[r²SCAN] MnSi6C5N2 in Pnnm: density = 3.54 g/cm3, crystal binding energy relative to isolated atoms = 6.12 eV/atom